Simulation summary

As1 Ga1 S1 Zn1 (space group R3m) | PBEsol | volume 21.0 Å³/atom
Cd1 Hg1 Se4 Zn2 (space group I-42m) | PBEsol | mean electron mass 0.04 m_e
ordered Sr₂.₅Ca₀.₅Cd₂ (space group P4/mmm), (001)-plane biaxial strain: -2% | LDA | density of states within about 0.2 eV of the Fermi level 0.774 states/eV per atom
Ag1 Au1 Bi2 Sr2 (space group P-4m2), uniaxial [100] strain of -1% | r2SCAN | density of states within about 0.2 eV of the Fermi level 0.055 states/eV per atom | energy relative to the unstrained cell 0.453 meV/atom | uniaxial stress, positive in tension -0.481 GPa
ordered Cs₀.₅Rb₁.₅S (space group P-4m2) | HSE06 | volume 41.0 Å³/atom
Cu7 Pd2 Sn3 (space group Imm2) | r2SCAN+rVV10 | energy of formation -0.12 eV/atom
Cr3 Mo2 (space group I4/mmm) | SevenNet-0 (machine-learned potential) | energy of formation 0.00 eV/atom
C4 N5 Se3 (space group P-1) | r2SCAN+D3(BJ) | density 3.368 g/cm³ | mean distance to the nearest neighbour 1.475 Å | lattice constant a 4.272 Å | lattice constant b 8.583 Å | lattice constant c 10.14 Å | mean distance from the Se site to its 2 nearest neighbours 1.819 Å
S1 Sb2 Sr4 (space group I4/mmm) | r2SCAN+SOC | mean electron mass 0.31 m_e
Cd1 F6 Mg1 Rb2 (space group Fm-3m) | HSE06 | computed smallest direct gap 7.140 eV
Hf1 S1 Te5 Zr2 (space group Cm), (001)-plane biaxial strain: -0.5% | r2SCAN+D3(BJ) | volume 29.6 Å³/atom
ordered Sn₂.₅Ge₀.₅Pb₂ (space group Cm) | PBEsol | energy of formation 0.18 eV/atom